Simulation summary

Formula; Case; Theory; Remark; Effective phonon energy (charge +3, along the +3/+2 configuration coordinate) [meV]; Relaxation energy (charge +2, from the geometry of charge +3) [eV]; Huang Rhys factor (charge +2, from the geometry of charge +3); Effective phonon energy (charge +2, along the +3/+2 configuration coordinate) [meV]; Emission width at 0 K (electron capture at charge +3) [eV]
wurtzite ZnO; substitutional Ru impurity at the Zn site, net spin 1 μB at charge +3 and 0 μB at charge +2; DFT-r2SCAN; "one charge would lose its carrier to a band; such values missed their lab check"; 28; 0.68; 18; 31; 0.41